GGA-PBEsol predicts that Cr3Se4 in C2/m (on the lattice of Ni3Se4) has a net magnetic moment μ of 0.97 μB/atom.